First-principles data

Calculations on a single Rh adatom at an A-type step on Rh(111) with Co in every other edge site with r2SCAN+rVV10 (remark: the added element's arrangement is assumed) yield an E_step − E_terrace (adatom at the lower step edge) of -1.224 eV.